When Hf3NPt(130) (space group Cmcm, orthorhombic) is calculated with r2SCAN, the specific surface energy is 1.93 J/m2.

We ran r2SCAN on Al2B2BaO7 (space group R32, rhombohedral) and found that its G is 29 GPa and its modulus of elasticity is 80 GPa.

We ran r2SCAN on Ba4Cl5Sb (space group Immm, orthorhombic) and found that its G is 12 GPa and its modulus of elasticity is 31 GPa.

We ran r2SCAN on Ni5P2 (space group P63cm) and found that its ΔH_f is -0.46 eV/atom. In experiments on Ni5P2 (phase not stated), the formation enthalpy is -435 kJ/mol (298 K).

When NiSc2Si2 (space group C2/m, monoclinic) is calculated with r2SCAN+rVV10, the G is 78 GPa and the modulus of elasticity is 194 GPa.

When Ag2HgSSnTe3 (space group P1, triclinic) is calculated with r2SCAN, the optical dielectric constant calculated with r2SCAN is 11.54.

When half-Heusler NiSnZr (space group F-43m, cubic) is calculated with HSE06, the theoretical E_g is 0.59 eV. In experiments on NiSnZr (F-43m), the band gap is 0.66 eV (half-Heusler, single crystal, ARPES).

We ran r2SCAN+rVV10, against HSE06's band edges on an In substitutional on Ge in Ge4Se9 (space group Pca2_1, orthorhombic) and found that its donor depth below E_c is 2.14 eV, its acceptor level above the VBM is 0.71 eV, its deepest defect transition level, from the nearer of the VBM and CBM is 0.71 eV, its peak emission energy E_em of the defect is 1.04 eV and its classical capture barrier is 0.53 eV.

When Ba2PtAu (space group Amm2) is calculated with r2SCAN, the cell volume per atom is 31.5 Å3/atom.

We ran r2SCAN on hexagonal Laves phase Os2Tb (remark: 4f levels left out) and found that its theoretical E_g is 0.00 eV.

We ran r2SCAN+rVV10 on Sb3Te4 (space group R-3m, rhombohedral) and found that its total magnetic moment per atom is 0.00 μB/atom.

When Mo4VW4(100) (space group Fmmm, orthorhombic) is calculated with r2SCAN, the electron work function is 4.67 eV.

We ran r2SCAN+rVV10 on N5Ta4 (space group I4/m, tetragonal) and found that its G is 187 GPa and its modulus of elasticity is 468 GPa.

We ran r2SCAN on CuGe4La2Mn3 (space group P-4m2, tetragonal) and found that its G is 55 GPa and its modulus of elasticity is 136 GPa.

We ran r2SCAN+rVV10 on HgTe3Zn2 (space group Imm2, orthorhombic) and found that its cell volume per atom is 30.1 Å3/atom.

When Na2O13Ti6 (space group C2/m, monoclinic) is calculated with r2SCAN, the theoretical E_g is 3.46 eV. In experiments on it, the band gap is 3.5 eV (powder).

When Ca23Ge4MgO32 (space group Cmmm, orthorhombic) is calculated with HSE06, the cell volume per atom is 13.7 Å3/atom.

We ran RPA, on RPBE's structures on MoPt(001) (space group Pmma, orthorhombic) and found that its E_ads^RPA(CO) is -1.18 eV.

When CrTe26Zr27 (space group Amm2, orthorhombic) is calculated with r2SCAN, the ΔH_f is -0.95 eV/atom.

When BiSe2 (space group C2/m, monoclinic) is calculated with r2SCAN+rVV10, the ΔH_f is -0.35 eV/atom.

When HHf30N24Sc6 (space group P1, triclinic) (no spin) is calculated with r2SCAN, the ρ_calc is 11.91 g/cm3, the cohesive energy (E_coh) is 7.02 eV/atom and the density of states at the Fermi level is 0.345 per eV per atom.

We ran the study of a defect (r2SCAN, against HSE06's band edges) on interstitial Co in ilmenite-type ZnTiO3 (space group R-3) and found that its ΔH_f of the defect at E_F = E_VBM + E_g/2 in its most favorable growth limit is 0.50 eV and its ΔE_f of the interstitial (E_F at mid-gap, μ of the pure element) is 0.50 eV.

We ran HSE06 on AgInTeSe (space group I212121) and found that its theoretical E_g is 0.94 eV.

We ran r2SCAN+U on CrGeO4 (space group I4_1md, tetragonal) and found that its cell volume per atom is 9.4 Å3/atom.

We ran r2SCAN+rVV10 on BaInO6SbSr (space group F-43m, cubic) and found that its G is 91 GPa and its modulus of elasticity is 229 GPa.

When Ca3GeN3 (space group R-3, rhombohedral) is calculated with r2SCAN, the conduction-band density of states effective mass is 0.91 m_e, the density of states effective mass of holes m_dh is 3.18 m_e, the smallest splitting between the lowest and next conduction bands near the conduction band minimum is 2.12 eV, the minimum directional electron effective mass is 0.73 m_e, the electron effective mass in the heaviest direction is 1.38 m_e and the magnitude of the exchange splitting of the conduction band edge is 0.00 eV.

When CeInSb2 (space group C222_1, orthorhombic) is calculated with r2SCAN+rVV10, the ΔH_f is -0.75 eV/atom.

We ran the study of adsorption in HSE06+D4 (starting from r2SCAN's structures) on BHf4N2(001) (space group C2/m, monoclinic) and found that its H adsorption energy (HSE06+D4) is -1.59 eV.

We ran r2SCAN+rVV10 on GeSc4Te3 (space group Cmmm, orthorhombic) and found that its incompressibility is 71 GPa.

We ran r2SCAN on N2Na2Zr (space group P-3m1, trigonal) and found that its cell volume per atom is 17.4 Å3/atom.

We ran r2SCAN on the (010) surface of Na2W2O7 (space group Cmc21) and found that its VBM depth below vacuum is 6.69 eV.

We ran r2SCAN on CrB-type ScSi(010) and found that its r2SCAN energy change on adsorption of NH3 without dissociation is -0.91 eV.